Computed values

r2SCAN+rVV10 run on (0001) surface of α-quartz SiO₂ bearing 9.7 geminal silanols per nm², band of the O-H stretch of hydrogen-bonded OH bonded to Hf and Si (one mode per cell) at the reacting site after the step O-H* + HfCl4 → O-HfCl3* + HCl, lateral cell size 1.4 nm² (remark: not checked against measurements; the product may have lower forms) finished: infrared intensity (per cell, field normal to the surface) = 18 km/mol